## surface-hydroxylated (0001) α-Al2O3 (areal density of bridging OH = 15.3 nm⁻²), N atom (in C4H12N2Zr; bonded to 2 C and Zr; accepting an H bond from O; one of 2 alike) of the adsorbed product of the step O-H* + O-Zr(NMe2)3* → (O)2Zr(NMe2)2* + HNMe2 (earlier: Zr(NMe2)4 binds at O-H and loses NMe2 as HNMe2), adsorption density 0.73 nm⁻²
r2SCAN on r2SCAN+rVV10 geometries results
remark: the product may have lower forms
initial-state Bader charge of N (no core hole): -1.31 e
Q_Bader of N (final state, incl. core-hole charge): -1.23 e
adsorbate's uptake of Bader electrons in response to core ionisation (overstates the charge transfer): 0.21

## α-GaN, B on the Ga site paired with O on the N site, charge state +1
r²SCAN results
avg. Bader charge (3 N sites, 2.1 Å from defect center): -1.82 e
avg. Bader charge (3 Ga sites, 2.6 Å from defect center): 1.67 e
Bader charge on a single Ga atom at 2.9 Å from the defect centre: 1.62 e
avg. Bader charge (4 Ga sites, 3.2 Å from defect center): 1.62 e
avg. Bader charge (2 Ga sites, 3.7 Å from defect center): 1.61 e
avg. Bader charge (2 N sites, 3.9 Å from defect center): -1.61 e

## Ru(0001)-p(2×2)-O (θ = 1/4, hcp sites), N atom (in C2H6NSi; bonded to 2 C and Si) of reacted SiH3(NMe2) (split into C2H7NSi (on Ru) and 2 × H (on Ru)), adsorption density 0.99 nm⁻²
r2SCAN on r2SCAN+rVV10 geometries results
remark: other products may be lower
initial-state Bader charge of N (no core hole): -1.58 e
Q_Bader of N (final state, incl. core-hole charge): -1.34 e
adsorbate's uptake of Bader electrons in response to core ionisation (overstates the charge transfer): 0.70

## β-Si3N4(0001) slab terminated by 6.0 NH2 and 6.0 NH per square nanometer of surface, surface N atom (bonded to 3 H and Si; donating an H bond to Br, donating an H bond to N; level with the adsorbate-free surface's top heavy atom) beside reacted HBr (split into Br (with no bond to the surface) and H (on N)), adsorption density 0.67 nm⁻²
r2SCAN on r2SCAN+rVV10 geometries results
remark: other products may be lower
initial-state Bader charge of N (no core hole): -1.54 e
Q_Bader of N (final state, incl. core-hole charge): -1.43 e